Computed values

Q: What does BEEF-vdW give for the (110) surface of Ta5Mo4Ni (space group P4/mmm) (6.8 Å film)?
A: The N(E) within ~0.2 eV of E<sub>F</sub> is 1.058 states/eV per atom.

Q: What does RS-DDH give for Mg<sub>3</sub>HgZn<sub>2</sub>Te<sub>6</sub> (space group P3m1, trigonal)?
A: The calculated maximum gap around the Fermi energy is 1.615 eV and the calculated energy of the lowest unoccupied state relative to the highest occupied state is 1.615 eV.